With DFT (r2SCAN), we obtain for LiSi$_3$B (No. 62) a crystal density of 2.38 g cm⁻³, a decomposition energy (negative if stable) of 135 meV/atom, an E$_{coh}$ of 4.35 eV per atom and a DOS at the Fermi level of 0.01 per eV per atom.